DFT results

| compound | space group | method | result | experimental value |
|---|---|---|---|---|
| NaSrBiO3 | P31 | r2SCAN+rVV10 | density ρ 6.37 g/cm³; cohesive energy (E_coh) 4.38 eV atom⁻¹ | - |
| SbICl8 | Cm | optB86b-vdW | density ρ 2.83 g/cm³; E_compound − E_competing phases 23 meV per atom | SbICl8 (tetragonal): density = 3 g/cm³ (single crystal, X-ray density, single-crystal X-ray diffraction) |
| zinc-blende GaSb | F-43m | r²SCAN | density ρ 5.52 g/cm³; E_compound − E_competing phases -235 meV per atom; cohesive energy (E_coh) 2.93 eV atom⁻¹ | density = 5.619 g/cm³ (single crystal, 293 K), cohesive energy = 134 kcal/mol, or 2.91 eV per atom (ZnS type, atomization enthalpy at 298 K, thermochemical cycle) |
| WCoSi | P4122 | r²SCAN | density ρ 12.41 g/cm³; cohesive energy (E_coh) 6.11 eV atom⁻¹; Fermi-level density of states 0.58 per eV per atom | - |